First-principles data

Calculations on a free-standing (100) film of 5 cation layers cut from antipolar orthorhombic (Pbca) ZrO2 (indexed on a 10.1 × 5.3 × 5.1 Å cell, bare) with one-shot HSE06 on r2SCAN+rVV10 orbitals and geometries (remark: not checked against measurements; it may have no barrier to the lower form; only metastable; the k-mesh can miss a band edge) yield a bulk-referenced EA on the higher-vacuum-level side of the slab of 2.94 eV and a bulk-referenced electron affinity (lower-vacuum-level side) of 2.87 eV.

With r2SCAN+rVV10, we obtain for a free-standing (001) slab of polar orthorhombic (Pca21) HfO2 with 12 cation layers (polar c axis, F⁻ adsorption on the positive face and F-for-O substitution on the negative face, 1 of each per 26 Å² surface cell) (remark: not checked against measurements; the k-mesh can miss a band edge) an Eea relative to the bulk conduction-band edge (positively polarised face) of 2.00 eV and a χ (bulk CBM, P⁻ surface) of 2.37 eV.

Calculations on a freestanding (100)-oriented brookite (Pbca) TiO2 film 6 cation layers thick (indexed using lattice parameters 9.2, 5.4 and 5.1 Å, applied biaxial strain of +2%, nothing adsorbed) with one-shot HSE06 on r2SCAN+rVV10 orbitals and geometries (remark: not checked against measurements; one-shot gaps come out too wide in this compound; the k-mesh can miss a band edge) yield an electron affinity averaged over both surfaces of 4.59 eV and a calculated band gap Eg (counting any surface states) of 4.23 eV.

Calculations on a free-standing (11-20) film of 6 cation layers cut from α (corundum, R-3c) Al2O3 (indexed on a 4.8 × 4.8 × 13.0 Å cell, in-plane lattice relaxed, with areas as cut, bare) with r2SCAN+rVV10 (remark: not checked against measurements; the k-mesh can miss a band edge) yield an electron affinity from the bulk CBM, averaged over both surfaces of 1.66 eV.

With one-shot HSE06 on r2SCAN+rVV10 orbitals and geometries, we obtain for a free-standing (110) slab of polar orthorhombic (Pca21) Hf0.5Zr0.5O2 with 16 cation layers (polar axis along c, alternating Hf and Zr planes, clean surfaces) (remark: not checked against measurements; the k-mesh can miss a band edge) an electron affinity from the bulk CBM, averaged over both surfaces of 1.08 eV.

With one-shot HSE06 on r2SCAN+rVV10 orbitals and geometries, we obtain for a free-standing (-201) film of 6 cation layers cut from β (C2/m) Ga2O3 (indexed on a 12.2 × 3.0 × 5.8 Å cell, 2×1 cell, with 2 × (O replaced by NH) on each face per 45 Å² cell) (remark: not checked against measurements; sensitive to the arrangement of H; the k-mesh can miss a band edge) an electron affinity from the bulk CBM, averaged over both surfaces of 3.71 eV.

Calculations on a cubic MgO (110) slab model (rock salt, Fm-3m, 10 cation layers, no substrate) (biaxially strained by -2%, no adsorbates) with one-shot HSE06 on r2SCAN+rVV10 orbitals and geometries (remark: not checked against measurements; the k-mesh can miss a band edge) yield an electron affinity from the bulk CBM, averaged over both surfaces of -0.37 eV.

Calculations on a free-standing wurtzite (P6_3mc) GaN(0001) slab with 3 cation layers (2×2 periodicity, ion pairs adsorbed at 3 per 35 Å², OH⁻ on the positive side and H⁺ on the negative side) with HSE06 on r2SCAN+rVV10 geometries (remark: not checked against measurements; sensitive to the arrangement of H; the k-mesh can miss a band edge) yield an Eea relative to the bulk conduction-band edge (positively polarised face) of 4.19 eV and a χ (bulk CBM, P⁻ surface) of 1.67 eV.

Calculations on a free-standing wurtzite (P6_3mc) AlN(0001) slab with 6 cation layers (3 each of F⁻ and H⁺ adsorbed on the positive and negative surfaces, respectively, per 2×2 cell of 33 Å²) with r2SCAN+rVV10 (remark: not checked against measurements; sensitive to the arrangement of H; the k-mesh can miss a band edge) yield an Eea relative to the bulk conduction-band edge (positively polarised face) of 4.72 eV and a χ (bulk CBM, P⁻ surface) of -0.65 eV.

Calculations on a free-standing (11-20) film of 10 cation layers cut from wurtzite (P63mc) ZnO (with 1 HCl taken up on each face per 29 Å² cell) with one-shot HSE06 on r2SCAN+rVV10 orbitals and geometries (remark: not checked against measurements; sensitive to the arrangement of H; the k-mesh can miss a band edge) yield an electron affinity from the bulk CBM, averaged over both surfaces of 5.64 eV.

Calculations on an unsupported 4-cation-layer slab model of the rutile (P42/mnm) SnO2 (110) surface (2×1 cell, with 2 × (O replaced by 2 F) on each face per 43 Å² cell) with one-shot HSE06 on r2SCAN+rVV10 orbitals and geometries (remark: not checked against measurements; a one-shot gap may be too wide; the k-mesh can miss a band edge) yield an electron affinity from the bulk CBM, averaged over both surfaces of 7.89 eV.